DFT results

ωB97M-V/SMD//B3LYP-D4 run on hydrolytic cleavage of the Si-C linkage of Si(OH)3-CF3 by H3O⁺(aq) (cluster model, low-k film as deposited or plasma-treated), 3 additional explicit H₂O, etchant at 1 mol L⁻¹, associative reaction path (remark: this method missed its lab check; probably too high, as the hydronium must stay beside the bond) finished: ΔE‡_elec(gas) contribution to ΔG‡ (25 °C) = 215.7 kJ/mol, contribution of implicit solvation to the free energy of activation at 25 °C = -146.1 kJ/mol, zero-point correction to the Gibbs free energy barrier at 25 °C = 15.0 kJ/mol, thermal enthalpy component of the free energy barrier at 25 °C = -7.8 kJ/mol, activation entropy term −TΔS‡ at 25 °C = 69.6 kJ/mol
ωB97M-V/SMD//B3LYP-D4 run on water attack on cluster-modeled CdSe (Cd(OH)(H2O)2-SeH) with Cd-Se bond rupture in aqueous solution, pure-water hydrolysis, 3 explicit water molecules added (remark: this method missed its lab check; the metal has fewer neighbors than in many solids, so may react far more easily than its film; the metal may hold too few waters; ωB97M-V's barriers on metals are below measured ones) finished: ΔE‡_elec(gas) contribution to ΔG‡ (25 °C) = 113.9 kJ/mol, contribution of implicit solvation to the free energy of activation at 25 °C = -49.0 kJ/mol, zero-point correction to the Gibbs free energy barrier at 25 °C = -7.8 kJ/mol, thermal enthalpy component of the free energy barrier at 25 °C = 1.5 kJ/mol, activation entropy term −TΔS‡ at 25 °C = -3.4 kJ/mol
ωB97M-V/SMD//B3LYP-D4 run on the aqueous cleavage of the Si-N bond of SiF3-NHSiH3 (a cluster model of silicon nitride) by HF2⁻, 4 further explicit waters, etchant at 1 mol/L, associative path (remark: this method missed its lab check; ωB97M-V's Si-N barriers are far below those from measured etch rates) finished: ΔE‡_elec(gas) contribution to ΔG‡ (25 °C) = 28.6 kJ/mol, contribution of implicit solvation to the free energy of activation at 25 °C = 18.7 kJ/mol, zero-point correction to the Gibbs free energy barrier at 25 °C = -13.9 kJ/mol, thermal enthalpy component of the free energy barrier at 25 °C = 4.0 kJ/mol, activation entropy term −TΔS‡ at 25 °C = -10.2 kJ/mol
ωB97M-V/SMD//B3LYP-D4 run on wet-etch scission of the Si-O bond in the silicon oxynitride cluster Si(NH2)3-OSiH3 by 2 × HF, associative mechanism, 3 additional explicit waters, preformed etchant complex at 1 mol/L (remark: this method missed its lab check; probably overstates the barrier, as another protonated group would leave first) finished: ΔE‡_elec(gas) contribution to ΔG‡ (25 °C) = 54.5 kJ/mol, contribution of implicit solvation to the free energy of activation at 25 °C = 28.6 kJ/mol, zero-point correction to the Gibbs free energy barrier at 25 °C = -6.4 kJ/mol, thermal enthalpy component of the free energy barrier at 25 °C = -0.5 kJ/mol, activation entropy term −TΔS‡ at 25 °C = -0.3 kJ/mol